Simulation summary

VWAl (Cmcm, no. 63) | r²SCAN | energy above the hull (EAH) 91 meV/atom
Ba3NiO4 (R-3, no. 148) | r2SCAN+U | energy above the hull (EAH) 30 meV/atom | calculated density 5.99 g/cm3
MgSb4Te7 (P-3m1, no. 164) | r2SCAN+rVV10 | energy above the hull (EAH) 10 meV/atom
Ca5SbP2 (I4/mcm, no. 140) | r2SCAN+rVV10 | energy above the hull (EAH) 0.0 meV/atom | atomisation energy per atom 3.91 eV/atom | calculated density 2.99 g/cm3 | ΔEf with SOC -1.285 eV/atom